DFT results

Formula  Case  Method  Remark  Result
180° ferroelectric domain wall parallel to (010) in the polar orthorhombic (Pca2_1) phase of HfO2  with the tetragonal pattern reversed and the polar layers shifted by half a cell, strained across the polar axis by 0% along a and +1.5% along b  r2SCAN+rVV10  not checked against measurements; the cell's two walls differ  domain wall energy per unit area 357.6 mJ/m²; Eb for whole-wall migration by one step, oxygen staying within its cation tetrahedron 261.5 mJ/m²; critical electric field for barrier-free sideways motion of the whole domain boundary at 0 K, with no O leaving its cation tetrahedron 14 MV/cm
amorphous InGaZnO4 of low density (5.53 g/cm³)  Ga atom (bonded to 5 O at 1.88 to 2.02 Å), defect-free, quenched sample 8  HSE06 on r2SCAN geometries  such values missed their lab check; a learned potential made the glass  ⁷¹Ga quadrupolar coupling constant C_Q -14.2 MHz
β-Si3N4(0001) with 6.0 NH2 and 6.0 NH per nm²  etch step (*N)2(*NH)Zr(NH2) + HCl(g) → (*N)2(*NH)ZrCl + NH3(g) (HCl replacing NH2; Zr in place of the reacting Si atom; the site also has a dative bond to *NH), 1.50 nm² cell  HSE06-D3(BJ)//r2SCAN+rVV10  r2SCAN+rVV10 missed its lab check on barriers; a barrierless path may exist; a higher saddle may lie on the way; the saddle covers only a later part of the step; the saddle covers only part of the step; the saddle may be that of another motion  backward barrier from the surface-bound products 0.27 eV
hydroxylated α-Al2O3(0001), with 15.3 bridging OH per nm²  gain peak (mostly the bend of OH bonded to two Al and Hf) in the infrared difference spectrum (after less before, reacting groups only, field normal to the surface, 20 cm-1 line width) of the step O-HfCl3* + H2O → O-HfCl2(OH)* + HCl (earlier: HfCl4 binds at O-H and loses Cl as HCl), 1.4 nm² cell  r2SCAN+rVV10  such values missed their lab check in r2SCAN+rVV10; the product may have lower forms  harmonic vibrational wavenumber ν̃ 1083 cm⁻¹